First-principles data

With harmonic transition-state theory on RPBE//rev-vdW-DF2, we obtain for bond scission in (CH3)2NNH2* to give N(CH3)2* and NH2* on Mo(110) with a pre-existing CO adlayer of density 10.7 nm⁻² (A = 1.12 nm²) (remark: any barrier to entering the layer is left out; may be too fast, as any rise to the separated fragments isn't counted) a log10 of the reactive sticking coefficient at 300 °C, neglecting site blocking by the layer of -28.4.
Calculations on the reaction Ru(C6H6)(tmm)* → Ru(cyclo[CCHCHCHCHCH])(tmm)* + H* on Ru(0001) precovered with 10.1 O per nm² (1.59 nm² cell, tmm: trimethylenemethane) with harmonic transition-state theory on optB88-vdW//rev-vdW-DF2 (remark: the same calculation in rev-vdW-DF2 missed its lab check on clean surfaces' barriers; any barrier to entering the layer is left out; may be too fast, as any rise to the separated fragments isn't counted) yield a log10 of the reactive sticking coefficient at 300 °C, neglecting site blocking by the layer of -1.9.
Calculations on CH3CH(CH3)OH* decomposition to CH3C(CH3)OH* + H* over Rh(111) in the presence of coadsorbed ethylcyclopentadienyl (EtCp) at 1.9 nm⁻² (A = 1.57 nm²) with harmonic transition-state theory on RPBE//rev-vdW-DF2 (remark: any barrier to entering the layer is left out; may be too fast, as any rise to the separated fragments isn't counted) yield a log10 of the reactive sticking coefficient at 300 °C, neglecting site blocking by the layer of -11.2.